Computed values

## ordered Zr4CuAs0.5P0.5 in P422, No. 89, 1:1 superlattice
DFT-PBEsol results
electronic DOS in a window of about ±0.4 eV centered on the Fermi energy: 0.899 states/eV per atom

## Sr2LiAgIn4Sn2 in Amm2, 1 + 1 superlattice
DFT-r2SCAN results
electronic DOS in a window of about ±0.4 eV centered on the Fermi energy: 0.216 states/eV per atom

## Ni2TeSe3S3 in P31m, No. 157, 1:1 superlattice
DFT (LDA) results
electronic DOS in a window of about ±0.4 eV centered on the Fermi energy: 0.545 states/eV per atom

## Ta3Fe in Cmcm, No. 63
DFT-r2SCAN results
electronic DOS in a window of about ±0.4 eV centered on the Fermi energy: 0.711 states/eV per atom

## ordered Ba0.5Sr0.5ZrAs2 in P-6m2, No. 187, 1:1 superlattice
DFT-PBEsol results
electronic DOS in a window of about ±0.4 eV centered on the Fermi energy: 0.224 states/eV per atom

## MnFeNi4Ga2 in P4/mmm, No. 123
HSEsol results
electronic DOS in a window of about ±0.4 eV centered on the Fermi energy: 0.199 states/eV per atom
spin polarisation near the Fermi level: 31.61 %
largest on-site spin moment: 3.894 Bohr magnetons

## MgZr2 in R-3m, No. 166
DFT-HSE06 results
electronic DOS in a window of about ±0.4 eV centered on the Fermi energy: 0.484 states/eV per atom

## V6GaNi in Pm-3, No. 200, 1:1 superlattice
MS-B86bl results
electronic DOS in a window of about ±0.4 eV centered on the Fermi energy: 1.184 states/eV per atom
spin polarisation near the Fermi level: 12.18 %
largest on-site spin moment: 0.335 Bohr magnetons

## NbPt2 in Immm, No. 71
DFT-HSE06 results
electronic DOS in a window of about ±0.4 eV centered on the Fermi energy: 0.437 states/eV per atom

## RhPt2AlGa in Cmmm, No. 65, 1:1 superlattice
revTPSS results
remark: doubtful: the k-mesh, or the interpolation on it, may be too coarse
electronic DOS in a window of about ±0.4 eV centered on the Fermi energy: 0.285 states/eV per atom

## BaSrFeRuO6 in R-3m, No. 166, 2:2 superlattice
DFT-PBEsol results
electronic DOS in a window of about ±0.4 eV centered on the Fermi energy: 0.532 states/eV per atom
spin polarisation near the Fermi level: 40.51 %
largest on-site spin moment: 3.348 Bohr magnetons

## TaPtSe3Te in P3m1, No. 156
HSE06+D3(BJ) results
electronic DOS in a window of about ±0.4 eV centered on the Fermi energy: 0.281 states/eV per atom

## Ag3Sn in Imm2, No. 44
rev-vdW-DF2 results
electronic DOS in a window of about ±0.4 eV centered on the Fermi energy: 0.292 states/eV per atom

## NbFeNi2 in P4/mmm, No. 123
OFR2 results
electronic DOS in a window of about ±0.4 eV centered on the Fermi energy: 0.645 states/eV per atom
spin polarisation near the Fermi level: -60.54 %
largest on-site spin moment: 1.091 Bohr magnetons

## ordered GeAs0.5P0.5 in Aem2, No. 39, 4:4 superlattice
DFT-PBEsol results
electronic DOS in a window of about ±0.4 eV centered on the Fermi energy: 0.260 states/eV per atom

## LaCo in P63/mmc, No. 194
WC results
electronic DOS in a window of about ±0.4 eV centered on the Fermi energy: 0.806 states/eV per atom
spin polarisation near the Fermi level: -2.95 %
largest on-site spin moment: 0.698 Bohr magnetons

## MnFe3PdNi in Pm, No. 6
HSE12 results
electronic DOS in a window of about ±0.4 eV centered on the Fermi energy: 0.237 states/eV per atom
spin polarisation near the Fermi level: -23.91 %
largest on-site spin moment: 3.865 Bohr magnetons

## Ni2CuAuSn8 in P4/mmm, No. 123, 1:1 superlattice
BEEF-vdW results
electronic DOS in a window of about ±0.4 eV centered on the Fermi energy: 0.432 states/eV per atom

## ordered Hf2AuAl0.5In0.5 in P4/nmm, No. 129, 2:2 superlattice
SOGGA results
electronic DOS in a window of about ±0.4 eV centered on the Fermi energy: 0.796 states/eV per atom

## FeCoPt6 in R-3m, 2 + 2 superlattice
rVV10 results
electronic DOS in a window of about ±0.4 eV centered on the Fermi energy: 1.197 states/eV per atom
spin polarisation near the Fermi level: -36.87 %
largest on-site spin moment: 3.229 Bohr magnetons
MCA energy (positive for easy-axis anisotropy): -0.004 meV/atom
volumetric magnetocrystalline anisotropy K_mc (positive for easy axis, negative for easy plane): -0.037 MJ/m³
orbital moment m_orb of the most strongly magnetic element: 0.100 Bohr magnetons

## SnSi2Ge2C in Pm, 1 + 1 superlattice
DFT-HSE06 results
electronic DOS in a window of about ±0.4 eV centered on the Fermi energy: 0.072 states/eV per atom

## Hf3Nb3Si2 in R-3, No. 148, 2:2 superlattice
DFT-PBEsol results
electronic DOS in a window of about ±0.4 eV centered on the Fermi energy: 1.011 states/eV per atom

## IrFe2Co2Ni in P2, 1 + 1 superlattice
TASK results
electronic DOS in a window of about ±0.4 eV centered on the Fermi energy: 0.767 states/eV per atom
spin polarisation near the Fermi level: -58.71 %
largest on-site spin moment: 3.030 Bohr magnetons

## Hf2ZrGeN4O2 in P4mm, 1 + 1 superlattice
N12 results
electronic DOS in a window of about ±0.4 eV centered on the Fermi energy: 0.055 states/eV per atom